Simulation summary

According to optB88-vdW, the tetragonal Al₄Mo (1 0 1) surface in I4/m (12.4 Å slab) has a density of electronic states g(E) within roughly 0.2 eV on either side of the Fermi level of 0.537 states/eV per atom.